DFT results

At the r²SCAN+rVV10 level, hexagonal KHg2O2I in P6222, No. 180 (calculated at 300 K) shows an a-axis κph within one 100 nm crystallite of 1.4 W/m-K, a lattice contribution to the thermal conductivity along b within one grain of size 100 nm of 1.4 W/m-K and a κL ∥ c (within one 100 nm grain) of 0.42 W/m-K. At the r2SCAN meta-GGA level, orthorhombic lanthanum scandium sulfide LaScS3 in Pnma, No. 62 (calculated at 600 K) shows an a-axis κph within one 100 nm crystallite of 1.2 W/m-K, a lattice contribution to the thermal conductivity along b within one grain of size 100 nm of 1.2 W/m-K and a κL ∥ c (within one 100 nm grain) of 1.0 W/m-K. At the r²SCAN+rVV10 level, tetragonal copper gallium aluminum telluride Cu2GaAlTe4 in I-4, No. 82 (calculated at 600 K) shows an a-axis κph within one 100 nm crystallite of 2.7 W/m-K, a lattice contribution to the thermal conductivity along b within one grain of size 100 nm of 2.7 W/m-K and a κL ∥ c (within one 100 nm grain) of 2.5 W/m-K. At the r2SCAN meta-GGA level, 2H-LiNbS2 (calculated at 600 K) shows an a-axis κph within one 100 nm crystallite of 7.0 W/m-K, a lattice contribution to the thermal conductivity along b within one grain of size 100 nm of 7.0 W/m-K and a κL ∥ c (within one 100 nm grain) of 1.1 W/m-K. According to r2SCAN meta-GGA, CaZrO3 in R3c (at 600 K) has an a-axis κph within one 100 nm crystallite of 3.5 W/m-K, a lattice contribution to the thermal conductivity along b within one grain of size 100 nm of 3.5 W/m-K and a κL ∥ c (within one 100 nm grain) of 3.2 W/m-K. According to r²SCAN+U, ZnMn2O6 in P-31m (at 600 K) (remark: metallic, and in good metals electrons carry most of the heat; the lattice part leaves out scattering by electrons, so may be too high) has an a-axis κph within one 100 nm crystallite of 3.4 W/m-K, a lattice contribution to the thermal conductivity along b within one grain of size 100 nm of 3.4 W/m-K and a κL ∥ c (within one 100 nm grain) of 1.8 W/m-K. At the r2SCAN meta-GGA level, tetragonal Zn2GeSe4 in I-42m, No. 121 (calculated at 300 K) shows an a-axis κph within one 100 nm crystallite of 2.8 W/m-K, a lattice contribution to the thermal conductivity along b within one grain of size 100 nm of 2.8 W/m-K and a κL ∥ c (within one 100 nm grain) of 4.8 W/m-K. According to r2SCAN meta-GGA, Y2ScN3 in P-3m1 (at 600 K) has an a-axis κph within one 100 nm crystallite of 5.0 W/m-K, a lattice contribution to the thermal conductivity along b within one grain of size 100 nm of 5.0 W/m-K and a κL ∥ c (within one 100 nm grain) of 4.4 W/m-K.